DFT results

Crystal & System & Method & Remark & Change in adsorption energy from the clean surface (positive if weaker) [eV] \\
\hline
Al adatom on Rh(111) precovered with 11.4 Al atoms per nm² & surface cell area 1.57 nm² & r2SCAN+rVV10//rev-vdW-DF2 & the same calculation in rev-vdW-DF2 missed its lab check on clean surfaces; the surface itself rearranges; the layer has a lower arrangement that the search missed; the search may have missed a lower arrangement of the layer; the slab's lower magnetic state isn't used; the clean surface's cell may differ in width & -0.02 \\
SiH3CH3 adsorbed on Si-terminated NbSi2(10-12) precovered with 7.8 CH3 per nm² & 1.53 nm² cell & r2SCAN+rVV10//rev-vdW-DF2 & the same calculation in rev-vdW-DF2 missed its lab check on clean surfaces; the surface itself rearranges; may include a further rebuilding of the surface; it binds differently on the clean surface & 0.68 \\
CH3O adsorbed on Mo(321) precovered with 1.2 PhEt per nm² & 1.67 nm² cell, PhEt: ethylbenzene & optB88-vdW//rev-vdW-DF2 & the same calculation in rev-vdW-DF2 missed its lab check on clean surfaces; the clean surface's cell may differ in width & 0.00 \\
Ru(dmbd)(CO)3 adsorbed on Al-terminated RuAl(100) precovered with 22.3 Ru per nm² & 1.61 nm² cell, dmbd: 2,3-dimethylbutadiene & rev-vdW-DF2 & this method missed its lab check on clean surfaces; an adsorbed state may be short-lived; it may split as it lands; the search may have missed a lower arrangement of the layer; it binds differently on the clean surface & -4.15 \\
HCHO* on hfac-precovered Ru(0001) (1.3 hfac/nm²) & 1.59 nm² cell, hfac: hexafluoroacetylacetonate & r2SCAN+rVV10//rev-vdW-DF2 & the same calculation in rev-vdW-DF2 missed its lab check on clean surfaces; the clean surface's cell may differ in width & -0.05 \\
AlH3(N(CH3)3) adsorbed on Al-terminated γ-TiAl(110) precovered with 6.6 I per nm² & surface cell area 1.37 nm² & RPBE//rev-vdW-DF2 & the same calculation in rev-vdW-DF2 missed its lab check on clean surfaces; the layer rearranges into a higher form than its reference, and a lower one may exist; it may split as it lands; may include a further rebuilding of the surface; it binds differently on the clean surface & 1.52 \\
SiH3N(CH3)2 adsorbed on Si-terminated tetragonal WSi2(112) precovered with 6.4 Br per nm² & 1.24 nm² cell & optB88-vdW//rev-vdW-DF2 & the same calculation in rev-vdW-DF2 missed its lab check on clean surfaces; the surface itself rearranges; the layer has a lower arrangement that the search missed; it binds differently on the clean surface & 0.76 \\
I-precovered (5.9 atoms/nm²), Si-terminated C54-TiSi2(111) with adsorbed SiH2Cl2 & surface cell area 1.36 nm² & rev-vdW-DF2 & this method missed its lab check on clean surfaces; the surface itself rearranges; the layer rearranges into a lower form than its reference; an adsorbed state may be short-lived; it binds differently on the clean surface & 0.06 \\
Ir(hfac)(CO)2 adsorbed on Ir(211) precovered with 5.5 H per nm² & 1.82 nm² cell, hfac: hexafluoroacetylacetonate & r2SCAN+rVV10//rev-vdW-DF2 & the same calculation in rev-vdW-DF2 missed its lab check on clean surfaces; an adsorbed state may be short-lived & 1.29 \\
Al(CH3)2 on Al-terminated θ-CuAl2(001) with 6.8 preadsorbed I atoms per nm² & surface cell area 1.46 nm² & r2SCAN+rVV10//rev-vdW-DF2 & the same calculation in rev-vdW-DF2 missed its lab check on clean surfaces; it binds differently on the clean surface & -0.32 \\
SiH3CH3 adsorbed on Ni-terminated δ-Ni2Si(100) (axes b < a < c) precovered with 7.6 CH3 per nm² & surface cell area 1.05 nm² & rev-vdW-DF2 & this method missed its lab check on clean surfaces; it may split as it lands; it binds differently on the clean surface & 1.56 \\
HI(ads) on (Al,Sc)-terminated Al3Sc(111) with I preadsorbed at 6.0 nm⁻² & surface cell area 1.16 nm² & r2SCAN+rVV10//rev-vdW-DF2 & the same calculation in rev-vdW-DF2 missed its lab check on clean surfaces; it binds differently on the clean surface & 0.26 \\
CoCp(CO)2 adsorbed on Si-terminated CoSi2(111) precovered with 6.1 I per nm² & 1.49 nm² cell & rev-vdW-DF2 & this method missed its lab check on clean surfaces; the search may have missed a lower arrangement of the layer; it binds differently on the clean surface & 0.80 \\
SiHCl3 on Si-terminated tetragonal MoSi2(112) with 19.4 preadsorbed Mo atoms per nm² & surface cell area 1.24 nm² & optB88-vdW//rev-vdW-DF2 & the same calculation in rev-vdW-DF2 missed its lab check on clean surfaces; an adsorbed state may be short-lived; it may split as it lands; it binds differently on the clean surface & -0.72 \\
atomic Cl adsorbed on Ni/Si-terminated NiSi(111) precovered with 0.6 iPr-dad per nm² & 1.54 nm² cell, iPr-dad: 1,4-diisopropyl-1,4-diazabutadiene & r2SCAN+rVV10//rev-vdW-DF2 & the same calculation in rev-vdW-DF2 missed its lab check on clean surfaces; the clean surface's cell may differ in width & -0.07 \\
SiH2I2 adsorbed on Si-terminated IrSi(011) (axes b < a < c) precovered with 4.4 PF3 per nm² & surface cell area 1.57 nm² & optB88-vdW//rev-vdW-DF2 & the same calculation in rev-vdW-DF2 missed its lab check on clean surfaces; an adsorbed state may be short-lived; it may split as it lands; it binds differently on the clean surface & 0.26 \\